S₅W₂ (No. 38) by r2SCAN+rVV10 => highest magnetic moment on any atom 0.38 μ_B, μ0M 0.00 T, Fermi-level spin polarization magnitude 0.00 %, energetic preference for ferromagnetism over the lowest-lying alternative ordering -23 meV per magnetic atom
In2MoO5 (C2/c) by r2SCAN+U => highest magnetic moment on any atom 1.12 μ_B, μ0M 0.05 T, energetic preference for ferromagnetism over the lowest-lying alternative ordering -5 meV per magnetic atom